First-principles data

Compound, Symmetry, System, Functional, Remark, Result
"amorphous SiO2 bearing F, in a rearranged configuration", -, "one impact of a neutral 50 eV Ar atom, θ = 0° from the surface normal, impact parameter b = 0.56 Å (F, depth 1.4 Å) and 0.92 Å (Si, depth 2.3 Å), T_slab = 0 K, depth = 0 at the topmost host atom, negative above", r2SCAN molecular dynamics, "one trajectory, not a mean; a learned potential made the glass", kinetic energy of the slab (at 29.5 fs) 26.01 eV; kinetic energy of the slab (at 41.8 fs) 29.73 eV; kinetic energy of the slab (at 70.1 fs) 15.92 eV; kinetic energy of the slab (at 119.4 fs) 14.44 eV; kinetic energy of the slab (at 189.5 fs) 11.36 eV; kinetic energy of the slab (at 251.9 fs) 11.40 eV
H-precovered Mo(110) slab (9.1 H atoms/nm²) with adsorbed Mo(acac)3, -, "1.75 nm² cell, acac: acetylacetonate", rev-vdW-DF2, -, net Bader charge on the adsorbate -2.25 e; work function change on adsorption -1.28 eV; highest harmonic wavenumber of the adsorbate 3110 cm-1
gaseous Pd(OH)(Me-amd), -, "name: (N,N'-dimethylacetamidinato)(hydroxo)palladium", ωB97M-V//ωB97X-D3(BJ), -, change in the cation's energy on relaxing from the neutral's geometry -0.39 eV; change in the anion's energy on relaxing from the neutral's geometry -0.80 eV
"N2O* → N2* + O* on Ru(0001) with 1.9 nm⁻² of preadsorbed 1,3-cyclohexadiene", -, "1.59 nm² cell, chd: 1,3-cyclohexadiene", rev-vdW-DF2, this method missed its lab check on clean surfaces' barriers, activation barrier from the adsorbed reactant 0.21 eV; reverse activation barrier from the separately adsorbed products 2.84 eV; energy of the transition state relative to the gas-phase reactant -1.39 eV
CH3CH2I* → CH2CH2I* + H* on Ir(111) at an hfac precoverage of 1.9 nm⁻², -, "1.61 nm² cell, hfac: hexafluoroacetylacetonate", rev-vdW-DF2, -, C-H distance in the transition state (breaking bond) 1.49 Å; magnitude of the transition state's imaginary frequency (rigid slab) 863 cm-1; net Bader charge on the adsorbate in the transition state 0.46 e; zero-point correction to the forward barrier -0.12 eV
reactant complex of the gas-phase abstraction Ir(cod)Cp + H → Ir(cyclo[CH2CH2CHCHCH2CHCHCH])Cp + H2, -, "doublet; cod: 1,5-cyclooctadiene", r2SCAN-D4//ωB97X-D3(BJ), not checked against measurements, enthalpy at 298 K relative to the separated reactants -63.9 kJ/mol
Si vacancy with added 2 H near the interface of HfSiO4 on Si(001), -, "top interface HfSiO4/Si(001), no. 1, 3.1 Å on the Si side", HISS, one site in one model; one charge is only metastable; includes a wider rearrangement of the stack; the same calculation in HSE06 missed its lab check, transition level above valence band of Si (+2/0) -0.16 eV; transition level above valence band of Si (+1/0) -0.30 eV; transition level above valence band of Si (0/-1) 1.66 eV
α-Al2O3, R-3c, "defect pair of a C atom occupying an Al lattice site and a Ga atom occupying an Al lattice site, charge +3, spin 1, about C1 symmetry, nucleus: Al with 6 O at 1.82 to 1.99 Å, 1.88 Å from the atom with the most spin", HSE06, -, quadrupole coupling eQVzz/h of ²⁷Al -2.55 MHz; field-gradient asymmetry η 0.51; net spin on the atom (in its Voronoi cell) -0.009 electrons; net s spin on the atom (in its PAW sphere) -0.003 electrons; net p spin on the atom (in its PAW sphere) -0.005 electrons; net d spin on the atom (in its PAW sphere) -0.002 electrons
gaseous Si(GeH3)(NMe2)3, -, name: tris(dimethylamino)(germyl)silane, binary-encounter-Bethe (BEB) theory on G0W0 levels//ωB97X-D3(BJ), this method missed its lab check, peak total electron-impact ionization cross section 34.2 Å²
cubic diamond (C), -, "substitutional Pd, charge 0, spin 1, about C3v symmetry, nucleus: C with 4 C at 1.48 to 1.56 Å, 2.59 Å from the atom with the most spin, mean of 6 alike", r2SCAN on HSE06 geometries, -, net spin on the atom (in its Voronoi cell) 0.007 electrons
Si(111):Cl with a single Cl on every topmost Si atom, -, "surface Si atom (bonded to 3 Si, and to Si of the adsorbate; 1.9 Å below the adsorbate-free surface's top heavy atom) beside reacted Si2H6 (split into SiH3 (on Si) and ClH3Si (with Cl from the slab, with no bond to the surface)), 0.87 nm⁻² coverage", r2SCAN ΔSCF on r2SCAN+rVV10 geometries, "its lab check passed, but had no case like this; other products may be lower", "core-level Si 2p3/2 binding energy (from the vacuum level of the adsorbate-free surface, calibrated to one measured line) 104.99 eV; core-level Si 2p3/2 binding-energy shift (relative to the substrate's own line) -0.08 eV; initial-state part of the Si 2p3/2 shift (relative to the substrate's own line) -0.20 eV; final-state (screening) part of the Si 2p3/2 shift (relative to the substrate's own line) 0.12 eV"
W substituting for Ni at the Σ3 (111)[1-10] symmetric tilt grain boundary in CsCl-type NiAl, -, with 1.76 solute atoms per square nanometre, r²SCAN, -, "shortest W-Al distance 2.56 Å; shortest W-Ni distance 2.73 Å; Bader charge of the W solute -2.77 e; expansion normal to the boundary, relative to the clean one 0.07 Å"
gaseous SiH2(SiMe3), -, name: dihydrido(trimethylsilyl)silicon, binary-encounter-Bethe (BEB) theory on G0W0 levels//ωB97X-D3(BJ), not checked against measurements, total electron-impact ionization cross section at 8 eV 0.00982 Å²; total electron-impact ionization cross section at 10 eV 0.388 Å²; total electron-impact ionization cross section at 12 eV 1.23 Å²; total electron-impact ionization cross section at 15 eV 3.35 Å²; total electron-impact ionization cross section at 20 eV 7.89 Å²; total electron-impact ionization cross section at 30 eV 13.8 Å²
"HfO2(-111) (monoclinic, hydroxylated, 2.3 terminal OH nm⁻² + 2.3 bridging OH nm⁻²)", -, "Cl atom (bonded to Nb, and to Hf of the surface; Cl-Nb 2.51 Å, Cl-surface Hf 2.61 Å) of intact adsorbed NbCl5, 0.76 nm⁻² coverage", r2SCAN ΔSCF on r2SCAN+rVV10 geometries, not checked against measurements; a bond of the surface opens, "core-level Cl 2p3/2 binding-energy shift (relative to Cl bonded to Nb in gaseous NbCl5, a mean over 5 such atoms) -1.76 eV; initial-state part of the Cl 2p3/2 shift (relative to Cl bonded to Nb in gaseous NbCl5, a mean over 5 such atoms) -0.77 eV; final-state (screening) part of the Cl 2p3/2 shift (relative to Cl bonded to Nb in gaseous NbCl5, a mean over 5 such atoms) -0.99 eV"
hexagonal GaN, -, "defect pair of a Li atom occupying a Ga lattice site and H at an interstitial site, charge 0, spin 1/2, about Cs symmetry, nucleus: Ga with 4 N at 1.94 to 1.95 Å, 3.53 Å from the atom with the most spin", DD-PBE0 on HSE06 geometries, the isotropic part lacks core polarization, isotropic ⁶⁹Ga hyperfine coupling a -13.4 MHz; axial ⁶⁹Ga hyperfine coupling b (A∥ = a + 2b) 0.47 MHz
amorphous In-Ga-Zn-O (In:Ga:Zn = 3:2:1), -, "O atom (bonded to 2 In and 1 Ga; 2.35 Å from the defect) at interstitial H (charge -1; as a hydroxyl; nearest metals Ga at 2.4 Å, Ga at 2.5 Å, In at 2.6 Å, In at 2.9 Å and Ga at 3.3 Å)", LAK on r2SCAN geometries, "such values missed their lab check; a learned potential made the glass; metals trap two of the electrons, and in HSE06 such forms are almost never as stable as charge +1", quadrupole coupling C_Q of ¹⁷O -4.25 MHz